Computed values

| Formula | Symmetry | System | Theory | Remark | Result |
|---|---|---|---|---|---|
| Ga6CoNa(001) slab | P4/mmm, no. 123 | spin-restricted | r²SCAN | - | surface energy 0.8 J/m2 |
| Pd5Sb3(30-1) slab | C2/c, no. 15 | - | r²SCAN | - | surface energy 0.6 J/m2 |
| BaGeSi5N8 | Cm | - | HSE | - | formation energy -1.1 eV/atom |
| Cs3CuSi4 | P-4m2 | - | HSE | - | theoretical least direct gap 1.31 eV; theoretical band gap with spin-orbit coupling 1.19 eV; density 3.36 g/cm³; energy above competing phases 40 meV/atom |
| ZnAu2PtBa2 | P-3m1, no. 164 | - | a learned potential, on a structure that the potential relaxed and DFT didn't | - | volume by a learned potential, on a structure that it relaxed and DFT didn't 26.43 Å³ per atom; formation energy by a learned potential, on a structure that it relaxed and DFT didn't -0.615 eV per atom; energy above rivals by a learned potential, on a structure that it relaxed and DFT didn't 46 meV per atom |
| Ag2MgSn2Cl8 | P-1 | - | derived from a search for surface states (r2SCAN+rVV10) | may differ on a face or cut of like energy | share of the crystal's semilocal gap that the face keeps 99 % |
| TcIn14MgO24 | P-1, no. 2 | - | HSE | - | theoretical least direct gap 2.26 eV |
| Li3BaCaPN4 | Cc | - | r²SCAN | - | volume 12 Å³/atom |
| Sc2SbSe | R-3m, no. 166 | - | r²SCAN | - | bulk modulus 76 GPa |
| Mg2NCl | R-3m, no. 166 | - | r²SCAN | - | formation energy -1.4 eV/atom |
| AuCs3I2 | P4/mmm, no. 123 | - | r2SCAN+rVV10 | - | formation energy -1.3 eV/atom |
| BiNbTa2 | P4/nmm, no. 129 | - | r²SCAN | - | bulk modulus 65 GPa |
| Cd18Zr36N19 | P3m1, no. 156 | - | r²SCAN | - | net magnetic moment 0.0 μB/atom |
| NbGaGe | Cmcm | - | PBE0 | - | volume 16 Å³/atom |
| perovskite CuNdO3(121) slab | Pnma, no. 62 | - | r²SCAN | - | surface energy 1.3 J/m2 |
| VO5As(013) slab | Pnma, no. 62 | - | r2SCAN+rVV10 | - | surface energy 0.8 J/m2 |